Computed values

r2SCAN+rVV10 on rev-vdW-DF2 geometries predicts that an ordered monolayer of the phosphonic acid C10H6F17O3P (R-PO(OH)2 → RPO3* + H2, R = 1H,1H,2H,2H-perfluorodecyl) on pristine Cu(111) (packing density 3.64 molecules/nm², 2 per supercell) (remark: not checked against measurements) has a reaction energy per molecule relative to the uncoated surface and gas-phase molecules (negative = favorable) of -1.84 eV and a bare-substrate work function of 4.93 eV.